Simulation summary

Within PBE, the neutral point defect Co_Ge in Co4GeSi3 (R3) (calculated in a cell of 32 atoms) (remark: doubtful: the moment doesn't fit the electron count, so bands are partly filled on this k-mesh) is found to have a net spin moment of the cell of 4.778 μB and a largest spin moment on one atom of 1.779 μB.